DFT (r2SCAN) predicts that Al2Sc6N (space group Fm-3m, no. 225) has a mean screening shift of the Sc 2p3/2 core level of 0.06 eV.